First-principles data

With DD-PBE0 on HSE06 geometries, we obtain for the complex formed by a substitutional Au atom and a substitutional Te atom in elemental silicon-I (charge +1, spin 1, about C3v symmetry, nucleus: Si with 4 Si at 2.35 to 2.36 Å, 7.71 Å from the atom with the most spin, mean of 6 alike) (remark: the ground state is unsure; the isotropic part lacks core polarization) a ²⁹Si Fermi contact term of -3.28 MHz and an anisotropic ²⁹Si hyperfine constant b (A∥ = a + 2b) of -1.09 MHz.
With r²SCAN on HSE06 geometries, we obtain for substitutional Sc on the Si site in 3C-carborundum (3C polytype, charge 0, spin 1/2, about C3v symmetry, nucleus: Si with 4 C at 1.84 to 1.90 Å, 3.86 Å from the atom with the most spin, mean of 6 alike) (remark: the isotropic part lacks core polarization) a ²⁹Si Fermi contact term of 0.93 MHz and an anisotropic ²⁹Si hyperfine constant b (A∥ = a + 2b) of -0.25 MHz.
Calculations on Ag in an interstitial position in β-trisilicon tetranitride in P63/m, No. 176 (charge 0, spin 1/2, about C3h symmetry, nucleus: Si with 4 N at 1.72 to 1.77 Å, 2.71 Å from the atom with the most spin, mean of 3 alike) with PBEsol on HSE06 geometries (remark: the isotropic part lacks core polarization) yield a ²⁹Si Fermi contact term of 2.44 MHz and an anisotropic ²⁹Si hyperfine constant b (A∥ = a + 2b) of -1.04 MHz.
With r²SCAN on HSE06 geometries, we obtain for the complex formed by substitutional S on the O site and an O monovacancy in alpha-quartz silicon(IV) oxide in P3221, No. 154 (charge +1, spin 1/2, about C1 symmetry, nucleus: Si with 3 O at 1.61 to 1.62 Å and 1 S at 2.10 Å, 3.45 Å from the atom with the most spin) (remark: this charge is never the stable one; the isotropic part lacks core polarization) a ²⁹Si Fermi contact term of -32.7 MHz and an anisotropic ²⁹Si hyperfine constant b (A∥ = a + 2b) of -2.28 MHz.